Formula  Symmetry  System  Theory  Remark  Result
InBiO$_2$  P6$_3$/mmc  -  r2SCAN  -  atomic volume 17 Å³/atom
TiNb2Zn6  P6/mmm  (10-10) surface, 12.6 Å film  TM  -  density of electronic states g(E) within roughly 0.2 eV on either side of the Fermi level 0.756 states/eV per atom
MgSnP  P4/nmm  (100) surface, 8.8 Å film  r2SCAN  -  workfunction 3.6 eV
YSc$_2$Pd$_4$Zn  R-3m  (11-20) surface plane, 11.4 Å thick  r2SCAN+SOC  doubtful: it includes the strain energy of another functional's geometry  E$_{surf}$ 1.2 J m-2
CdHg$_2$SeO$_6$  P-1  (0 0 1) surface plane, 13.9 Å thick  r2SCAN  -  mean NN distance 1.857 angstrom; slab thickness between the outermost nuclei 12.92 angstrom; min. internuclear distance 1.629 angstrom
NbCoAs  Pnma  -  r2SCAN  -  density of electronic states g(E) within roughly 0.4 eV on either side of the Fermi level 0.727 states/eV per atom
Pt$_6$CuNi$_3$Al$_6$  I4mm  -  EAM (force field)  doubtful: it relaxed to a cell whose proportions differ from the given one's by over 8%  bulk elastic modulus 161 GPa
gallium dibromide  -  (001)-cut slab, approximately 10 Å thick, with I on the outermost Br sites  HSE06  -  calculated energy band gap 3.5 eV